Simulation summary

r²SCAN predicts that an O atom (bonded to 1 In, 1 Ga and 1 Zn; 2.60 Å from the defect) at an O vacancy (charge +2; the missing O was bonded to 1 In and 3 Zn; nearest metals Zn at 1.8 Å, Zn at 2.0 Å, Zn at 2.2 Å, In at 2.4 Å and Ga at 3.5 Å) in non-crystalline In–Ga–Zn oxide with [In]:[Ga]:[Zn] = 1:1:4 (remark: not checked against measurements; a learned potential made the glass; without the cell's charged background, about 0.2 eV higher per unit of positive charge; with the core hole its sign may differ) has an O 1s binding energy shift in the initial-state approximation, relative to the O mean in the pristine film of -0.13 eV and an initial-state chemical shift of the O 1s XPS binding energy from the same atom's defect-free value of 0.33 eV.
r²SCAN predicts that Sn-for-Si substitution at the (011) twin boundary of MnP-structure NiSi (1.51 solutes per nm² of boundary) (remark: not checked against measurements) has an energy of segregation from the same kind of site in bulk NiSi to the most stable site (negative if bound) of -0.15 eV.
HSE06 ΔSCF on r²SCAN geometries predicts that the Al-B pair (AlMg–BMg) in MgO (charge +2, atom: B with 3 O at 1.41 Å and 3 Mg at 2.44 to 2.45 Å, part of the defect) (remark: such values missed their lab check, which had only other elements) has a B 1s core-level shift with respect to B_Mg in the +1 charge state of 0.26 eV.
r²SCAN predicts that Ni incorporated on the In sublattice (NiIn) in InP (q = -1, spin state 2S = 2) has an off-centre shift of nickel relative to the lattice site of 0.09 Å.
optB88-vdW//rev-vdW-DF2 gives N₂H₄* dissociation to NH₂NH* and H* on the Ir(111) surface with 1.2 preadsorbed EtCp ligands per nm² (supercell area of 1.61 nm²) (remark: not checked against measurements) a ΔrE for separately adsorbed species of 0.00 eV.
DD-PBE0 on HSE06 geometries gives F on C's site next to vanadium (V, which isn't a vacancy) on Si's site in 4H-SiC [P63mc] (4H polytype, charge 0, spin 1, on the hexagonal site of Si and the quasi-cubic site of C, about Cs symmetry, nucleus: C with 3 Si at 1.85 to 1.86 Å and 1 V at 1.99 Å, 1.99 Å from the atom with the most spin) a ¹³C Fermi contact term a of -12.1 MHz, an axial component b of the carbon-13 hyperfine tensor (A∥ = a + 2b) of -0.50 MHz and a N↑ − N↓ in the atom's Voronoi cell of -0.014 electrons.
GGA-PBEsol predicts that the band of the C-C stretch of CH3 bonded to C (mixed with the rock of CH3 bonded to C; the higher in wavenumber of 2 such; one mode per cell) at the reacting site after the step AlMe2(OiPr) → AlMe(OiPr)* + Me* on clean (0001) surface of ruthenium (1.0 nm² surface cell) (remark: not checked against measurements; the product may have lower forms) has an infrared intensity I⊥ (per cell, field perpendicular to the surface plane) of 0.0 km/mol.
RPBE-D3//r²SCAN+rVV10 gives pyridine adsorbed on bare amorphous HfO2 (coverage 0.84 per nm², intact) (remark: not checked against measurements; one small patch, and a learned potential made the glass) an E_slab+ads − E_slab − E_ads,free of -1.58 eV.
r²SCAN+rVV10 predicts that one In adatom on 2% biaxially tensile-strained free-standing monolayer 1H-MoS₂ with two S vacancies, one on each face, as near as they can be (as-landed position, N_sheet = 79 with PBC) has a HOMO energy relative to the vacuum level on the atom's side of -5.36 eV and an E_LUMO − E_vac (atom side) of -4.75 eV.
r²SCAN+rVV10 predicts that indium and lutetium co-doped AlN, hexagonal BN-like polymorph with planarity enforced, 8.33% and 8.33% of cation sites respectively (unstressed, disorder represented by a single Al₄₀In₄Lu₄N₄₈ quasirandom cell) has a V per cation of 21.21 Å³ and a c/a ratio of 1.276.
r²SCAN gives a Zn atom (neighbours O at 1.90, 1.90 and 1.96 Å; nearest metal Zn at 2.95 Å; 2.38 Å from the defect) at an O vacancy (charge +2; the missing O was bonded to 2 In and 1 Zn; nearest metals In at 2.1 Å, Zn at 2.4 Å, In at 3.0 Å, Zn at 3.0 Å and In at 3.2 Å) in amorphous oxide of In and Zn in the atomic ratio 2:1 (remark: not checked against measurements; a learned potential made the glass; includes a lasting rearrangement of the glass; without the cell's charged background, about 0.2 eV higher per unit of positive charge; with the core hole its sign may differ) a Zn 1s binding energy shift in the initial-state approximation, relative to the Zn mean in the pristine film of 0.73 eV and an initial-state chemical shift of the Zn 1s XPS binding energy from the same atom's defect-free value of 0.82 eV.
transition-state theory on RPBE//r²SCAN+rVV10 gives the reaction O-BCl2* + H2 → O-BHCl* + HCl (co-reactant's ligand exchange; following O-H* + BCl3 → O-BCl2* + HCl; the grafted B is bonded to one O of the surface) on α-cristobalite SiO2(101) with 4.9 single silanols per nm² (1.63 nm² cell) (remark: r2SCAN+rVV10 missed its lab check on barriers) a log10 reaction rate (s⁻¹ per free site, from the gas, 1 Torr, 100 °C) of -17.7, a log10 reaction rate (s⁻¹ per free site, from the gas, 1 Torr, 200 °C) of -13.2, a log10 reaction rate (s⁻¹ per free site, from the gas, 1 Torr, 300 °C) of -10.2 and a log10 reaction rate (s⁻¹ per free site, from the gas, 1 Torr, 400 °C) of -8.1.
r²SCAN gives cation-deficient rocksalt Zn₀.₆₇Mg₀.₃₃O with 8.33% Sc and 4.17% compensating vacancies on the cation sublattice (unstressed, disorder represented by a single Zn₂₆Mg₁₆Sc₄O₄₈ quasirandom cell) (remark: the same calculation in r2SCAN+rVV10 missed its lab check) a ΔE vs. wurtzite (B4) of -19.8 meV per formula unit.
DD-r²SCAN predicts that Cu incorporated on the Hf sublattice (CuHf) in hafnon (HfSiO₄) (overall spin moment 2 μB when the defect charge is -1, 1 μB when it is -2) (remark: such values missed their lab check) has a vertical photoluminescence energy for electron capture at charge -1 of 5.19 eV, a vertical optical transition energy for electron ionization at q = -2 of 7.66 eV, a vertical PL energy, valence band hole captured by the defect at q = -2 of 0.92 eV and a Franck-Condon photoionization energy for hole release from charge -1 of 3.40 eV.
RPBE//rev-vdW-DF2 gives the reaction SiH₄* → SiH₃* + H* on Si-terminated PtSi(011) (axes b < a < c) precovered with 6.3 Cl per nm² (supercell area of 1.58 nm²) (remark: the surface itself rearranges) an Ea,rev (from separately adsorbed products) of 0.51 eV and an Ea,app (from the gas-phase reactant) of 1.08 eV.
rev-vdW-DF2 predicts that CH₃CH₂I* → CH₂CH₂I* + H* on Cp-precovered Rh(111) (1.9 Cp/nm²) (supercell area of 1.57 nm²) (remark: this method missed its lab check on clean surfaces' barriers; only an estimate, as no saddle converged; further bonds break past the saddle) has an intrinsic activation energy of the surface step, from the adsorbed reactant of 0.77 eV.
HSE predicts that an O vacancy near the interface of nitrided SiO2 on 4H-SiC(11-20) (3.4 Å into the amorphous SiO2 from interface 1, at a site bonded to 2 Si, Fermi level at the VBM of 4H-SiC, against O2 molecules) (remark: one site in one model; not checked against measurements) has a formation energy for a defect charge of +2 of 6.35 eV, a formation energy for a defect charge of +1 of 6.54 eV and a formation energy for a defect charge of 0 of 5.63 eV.
PBEsol on rescaled r²SCAN geometries predicts that an unsupported 0.64-nm-thick nanosheet with (110) faces, made of cubic HfN [Fm-3m] (at 300 K, for charge transport in the [001] direction in a slab of 4 atomic planes) (remark: not checked against measurements; functionals differ widely on its moments; a lower magnetic state may have been missed) has a G_ball/W of 4.44 G₀/nm, a specific ballistic conductance Gb/A of 0.542 ×10¹⁵ S/m², a per-area ballistic conductance ratio (G/A)/(G/A)_bulk of 0.503 and a σ/σ_bulk (same constant τ) of 0.271.
DD-r²SCAN gives H at an interstitial site (Hᵢ) in AlAs (overall spin moment 0 μB when the defect charge is +1, 1 μB when it is 0) (remark: one charge is never the lowest (negative U)) a (+/0) thermodynamic transition level above the valence band edge of 1.66 eV and a donor ionization energy (+/0) of 0.69 eV.
rev-vdW-DF2 predicts that the band of the Si-O stretch of OH bonded to Si (one mode per cell) at the reacting site after the step O-H* + SiMe3(NMe2) → O-SiMe3* + HNMe2 on β-Si₃N₄(0001) with surface densities of 6.0 nm⁻² for OH and 6.0 nm⁻² for NH (1.5 nm² surface cell) (remark: not checked against measurements; the product may have lower forms) has an infrared intensity I⊥ (per cell, field perpendicular to the surface plane) of 36 km/mol.
DFT-LDA predicts that a (001) superlattice of anatase TiO2 and SiO2 (5 and 1 cation planes in turn, stress-free, space group C2, the ideal anatase cell's axes a ≤ b) (remark: the same calculation in r2SCAN+rVV10 missed its lab check; functionals give different space groups) has an ω_soft (E ∥ a) of 263 cm-1, a b-axis soft-mode frequency of 263 cm-1, a frequency of the c-polarised soft phonon of 407 cm-1, a relative weight of the soft mode in the phonon part of the permittivity (E ∥ a) of 0.16, a soft-mode fraction of the ionic dielectric tensor component ε_ion,bb of 0.16 and a Δε_soft/ε_ion along c of 0.88.
r²SCAN+rVV10 predicts that a freestanding (0001)-oriented film of wurtzite GaN (P63mc, 6 cation layers thick) ((2×2) cell, Cl⁻(ads) on the + face, H⁺(ads) on the − face, 4 of each per 35 Å²) (remark: not checked against measurements; the relaxation didn't fully converge) has a mean Cl bond length, 1-cation site, positive polar surface of 2.15 Å, a mean Bader charge on Cl coordinated by 1 cation(s), positive face of the polarisation of -0.46 e, a mean bond length of nitrogen with 4 cation neighbours on the positively polarised face of 1.95 Å and a mean net Bader charge of N coordinated to 4 metal atoms at the positive polar face of -1.60 e.
GGA-PBEsol gives ML SnTe (structure type: SnS) (at +2% strain along the zigzag axis with the other axis held, in a form with no polar shift, on the polar form's lattice) (remark: not checked against measurements; the gap closes, so it's sensitive to the k-mesh; it has no polar well) an E_tot w.r.t. the polar form of 0.00 meV per 4-atom cell.
HSE06 on r²SCAN geometries gives a Ga atom (bonded to 4 O; 3.81 Å from the defect) at interstitial H (charge -1; as a hydroxyl; nearest metals Ga at 2.4 Å, Ga at 2.4 Å, Ga at 2.6 Å, Ga at 2.9 Å and Ga at 3.0 Å) in amorphous oxide of Ga and Zn in the atomic ratio 2:1 (remark: such values missed their lab check; a learned potential made the glass; metals trap two of the electrons; includes a lasting rearrangement of the glass) a ⁷¹Ga quadrupole coupling C_Q (eQV_zz/h) of 20.3 MHz.
r²SCAN ΔSCF on HSE06 geometries gives an O atom (bonded to 4 Hf at 2.11 to 2.36 Å; 2.7 Å from the defect's centre; 3.4 Å into the amorphous HfO2 from the interface) at an O vacancy (charge +2; 1.9 Å into the amorphous HfO2 from the interface) in a stack of a-HfO₂ on a-InGaZnO₄ (remark: atoms' shifts narrowly missed their lab check; one small model of the interface; includes a wider rearrangement of the stack; atoms move off their sites; the defect has rebonded away from its first site) an O 1s CLS vs. mean BE inside defect-free a-HfO₂ of 0.14 eV.
harmonic transition-state theory on RPBE//rev-vdW-DF2 predicts that decomposition of adsorbed cyclic CH₂CHCHCH₂CHCHCHCH into adsorbed cyclic CCH₂CHCHCHCHCH₂CH plus adsorbed H on θ-CuAl₂(101) with Al/Cu termination (remark: the surface itself rearranges; the reactant is unbound in this method, so this means little) has a log10(k1/s⁻¹), forward step, T = 200 °C of 0.7, a log10(k1/s⁻¹), forward step, T = 300 °C of 2.8 and a log10(k1/s⁻¹), forward step, T = 400 °C of 4.3.
r²SCAN predicts that an O atom (bonded to 2 Ga and 1 Zn; 3.20 Å from the defect) at interstitial H (charge +1; as a hydroxyl; nearest metals Ga at 2.3 Å, Zn at 2.4 Å, Ga at 2.4 Å, Ga at 2.6 Å and Zn at 2.7 Å) in amorphous Ga-Zn oxide (Ga:Zn = 1:2) (remark: such values missed their lab check; a learned potential made the glass) has an electric quadrupole coupling constant C_Q of the O-17 nucleus of 5.33 MHz and an EFG asymmetry parameter η of 0.31.
r²SCAN+rVV10 on rev-vdW-DF2 geometries predicts that an ordered monolayer of the amine C12H27N (R-NH2 → RNH2*, R = dodecyl) on alpha-phase Al₂O₃ with a clean exposed (1-102) plane (remark: this kind of calculation missed its lab check) has a surface density that minimises the energy per molecule, of the two values 2.74 and 4.11 of 4.11 molecules/nm².
HSE06 ΔSCF on r²SCAN geometries gives an O atom (neighbours Ga at 1.86 Å (which has 4 O), In at 2.17 Å (5 O), In at 2.22 Å (7 O), In at 2.41 Å (7 O)) in amorphous oxide of In and Ga in the atomic ratio 2:1 (quenched structure 4, no defects) (remark: not checked against measurements; a learned potential made the glass) a XPS chemical shift ΔEb of the O 1s level relative to its mean in the defect-free film of -0.08 eV.
HSE predicts that interstitial H near the interface of SiO2 on Si0.75Ge0.25(001) strained to Si (0.6 Å into the amorphous SiO2 from interface 1, bonded to 1 Si at charge +1, bonded to 1 Si at charge -1, Fermi level at the VBM of Si0.75Ge0.25, against H2 molecules) (remark: one site in one model; includes a wider rearrangement of the stack; not checked against measurements) has a formation energy for a defect charge of +1 of -0.32 eV.
r²SCAN+rVV10 predicts that MgCp2 adsorbed on W(110), with half a layer of O in threefold hollows (2×1) (coverage 0.88 per nm², intact) (remark: partly dissociated, with a bond stretched by over 18%) has a surface deformation energy of 0.53 eV, a deformation energy of the adsorbate of 2.91 eV, an adsorbate-surface interaction energy E_int at the adsorbed geometry of -5.06 eV and a non-local van der Waals contribution to the adsorption energy of -0.88 eV.
HISS gives Zn interstitial near the amorphous Al₂O₃/amorphous InGa₃Zn₂O₈ interface (4.7 Å into the amorphous InGa3Zn2O8 from interface 2, bonded to 5 O at charge +2, Fermi level at the VBM of amorphous InGa3Zn2O8, against hcp Zn) (remark: one site in one model; includes a wider rearrangement of the stack; the defect moves or rebonds away from this site; not converged with the cell's size; a hybrid's energy for a metal is a doubtful reference; not checked against measurements) a formation energy for a defect charge of +2 of -6.96 eV.